Calculated properties

HSE06-D3//r2SCAN+rVV10 run on ZrCl4 on NH2/H-terminated GaN(10-10), one NH2 per top Ga and one H per top N, intact molecule, surface coverage 1.01 nm^-2 (remark: not checked against measurements) finished: adsorption energy (negative if bound) = -2.58 eV
RPBE//rev-vdW-DF2 run on CH3CH2I/Ru(0001) precovered with dmbd at a density of 1.3 nm⁻², 1.59 nm² cell, dmbd: 2,3-dimethylbutadiene (remark: the same calculation in rev-vdW-DF2 missed its lab check on clean surfaces; the clean surface's cell may differ in width) finished: change in adsorption energy from the clean surface (positive if weaker) = 0.18 eV
transition-state theory on r2SCAN+rVV10 with PBEsol's prefactor run on Pt adatom on Hf(0001) (remark: this method missed its lab check on barriers; the program warned about an electronic state; the slab's magnetism may be an artefact) finished: rate per path of hopping in the easiest direction (25 °C) = 1.3e+06 s⁻¹, rate per path of hopping in the easiest direction (100 °C) = 2.3e+07 s⁻¹, rate per path of hopping in the easiest direction (250 °C) = 6e+08 s⁻¹, rate per path of hopping in the easiest direction (400 °C) = 3.7e+09 s⁻¹
ωB97X-D3(BJ) run on the gas-phase protolysis ScBr3 + (CH3)2NNH2 → Sc(CH3N(CH3)NH)Br2 + HBr finished: Sc-Br distance (reacting bond in the first reactant) = 2.41 Å, Sc-Br Mayer bond order (reacting bond in the first reactant) = 1.12, Hirshfeld charge on the Sc in the first reactant = 0.59 e, H-N distance (reacting bond in the second reactant) = 1.01 Å, H-N Mayer bond order (reacting bond in the second reactant) = 0.99
rev-vdW-DF2 run on reaction Al(EtCp)Cl* → Al(EtCp)* + Cl* on Al/Ru-terminated RuAl(110) (remark: this method missed its lab check; an adsorbate's ring lies on the surface, and has nearly left its metal) finished: activation barrier from the adsorbed reactant = 0.46 eV
optB88-vdW//rev-vdW-DF2 run on the reaction NiCp(NO)(g) + 2 SiH2I2(g) → NiSi(s) + CpH(g) + SiI4(g) + 1/2 H2(g) + 1/2 N2(g) + H2O(g) (remark: this method missed its lab check, putting depositions too far uphill) finished: electronic reaction energy = -3.42 eV, reaction free energy with each gas at 1 bar (200 °C) = -3.74 eV, reaction free energy with each gas at 1 bar (300 °C) = -3.84 eV, reaction free energy with each gas at 1 bar (400 °C) = -3.94 eV
hybrid DFT (HSE06) run on theta-Al2O3, nearest-neighbor V_O–Hf_Al pair, charge 0, spin 1/2, on the Al site with 6 O at a mean 1.93 Å and the O site with 3 Al at a mean 1.79 Å, about Cs symmetry, nucleus: Al with 3 O at 1.78 to 1.83 Å, 2.86 Å from the atom with the most spin, mean of 2 alike (remark: the isotropic part lacks core polarization) finished: isotropic ²⁷Al hyperfine coupling a = 203 MHz, axial ²⁷Al hyperfine coupling b (A∥ = a + 2b) = 15.0 MHz
r2SCAN+rVV10 run on initially bare TiN(100), after adsorbing 2.8 S per nm², 0.71 nm² cell (remark: a rebuilt layer, which a real surface needn't reach; from a provisional projection) finished: mean S-Ti ICOHP (added S bonded to 1 Ti) = -7.02 eV, mean S-Ti bond order ICOBI (added S bonded to 1 Ti) = 1.96
RPBE run on Zn_4 cluster on the clean TaC(100) surface, lowest-energy structure found, unreacted with the surface (remark: the same calculation in r2SCAN+rVV10 missed its lab check) finished: binding energy per atom against isolated adatoms (positive if bound) = 0.31 eV, energy to detach one atom as an isolated adatom = 0.58 eV, energy per atom relative to the bulk metal = 0.34 eV, binding energy per atom against free atoms (positive if bound) = 0.40 eV, energy to split into adsorbed clusters of 2 and 2 atoms = 0.52 eV
PBEsol on r2SCAN+rVV10 geometries run on short-circuited Ti(0001)/Pca2_1-Hf0.5Zr0.5O2(001)/Ti(0001) heterostructure, abrupt monodomain MFM stack, ordered alloy of 8 cation layers, hcp Ti strained to the ferroelectric's lattice, P with respect to cubic fluorite (remark: the same calculation in HSE06 missed its lab check; the film became distorted at an interface) finished: electron barrier (interface that the polarization points away from) = 0.82 eV, electron barrier (interface that the polarization points toward) = 0.36 eV, hole barrier (interface that the polarization points away from) = 3.19 eV, hole barrier (interface that the polarization points toward) = 3.65 eV
r2SCAN+rVV10 run on SiCO glass without hydrogen (carbon content 9 at.%, represented by Si42C10O64), reaction Si-C + HCl → Si-Cl + H-C of one molecule with one Si-C bond, at one 1.89 Å bond picked as typical, with the attacked Si bonded to 3 O and 1 C, and the leaving C to 4 Si at angles of 107°, 114° and 117° to the bond, at the transition state (remark: the glass is a bond-switching model) finished: distance from the attacked Si to the leaving C = 2.19 Å, distance from the attacked Si to the molecule's Cl = 2.75 Å, distance from the molecule's Cl to the transferred H = 1.90 Å, distance from the leaving C to the transferred H = 1.19 Å
PBEsol on HSE06 geometries run on ferroelectric orthorhombic HfO2, nearest-neighbor Ta_Hf–La_Hf pair, charge +1, spin 1/2, about C1 symmetry, nucleus: Hf with 7 O at 2.00 to 2.32 Å, 2.08 Å from the atom with the most spin (remark: a lower, rearranged state exists; the electron may be partly the host's own; the isotropic part lacks core polarization) finished: isotropic ¹⁷⁷Hf hyperfine coupling a = -15.6 MHz, axial ¹⁷⁷Hf hyperfine coupling b (A∥ = a + 2b) = -0.80 MHz
TASK on r2SCAN geometries run on GaAs (F-43m) at a substitutional B doping level of 3.4×10²⁰ cm⁻³ (Ga-site dopant fraction x = 1.56%), neutral dopants in a periodic supercell, undoped r2SCAN lattice parameters, without SOC (remark: not checked against measurements) finished: shift of the valence band edge on doping (aligned at the host's cores) = 0.002 eV, spectral weight kept by the valence band edge = 99 %, share of the valence band edge on B = 0.2 %, shift of the conduction band edge on doping (aligned at the host's cores) = -0.080 eV, spectral weight kept by the conduction band edge = 89 %, share of the conduction band edge on B = 2.6 %
DFT (PBEsol) run on a (111) superlattice of perovskite SrZrO3 and BaZrO3, 3 and 1 cation planes in turn, stress-free, space group P21, pseudocubic axes a ≤ b ≤ c (remark: not checked against measurements; the cell is polar, so this may be a frozen ferroelectric's response) finished: ionic polarization from formal charges = 1.4 μC/cm²
r2SCAN with HSE06 band edges run on ordered Ga0.75Al0.25P (space group P-43m), point defect Pt_Al, atomically ordered alloy, each species in equilibrium with its pure elemental phase (remark: a lower state may be missing; not checked against measurements) finished: formation energy with Fermi level in mid gap = 2.27 eV, most stable charge with Fermi level in mid gap = -1 e
DFT (r2SCAN) run on amorphous InGaZnO_x (In/Ga/Zn molar ratio 2/3/1), O atom (neighbours Ga at 1.86 Å (which has 4 O), Ga at 1.91 Å (4 O), In at 2.11 Å (5 O); 3.36 Å from the defect) at an O vacancy holding one H (charge +1; as H on metal; the missing O was bonded to 1 In and 2 Ga; nearest metals Ga at 1.8 Å, In at 1.9 Å, Ga at 2.8 Å, Ga at 3.3 Å and Ga at 3.4 Å) (remark: such values missed their lab check; a learned potential made the glass) finished: quadrupole coupling C_Q of ¹⁷O = 5.33 MHz, field-gradient asymmetry η = 0.24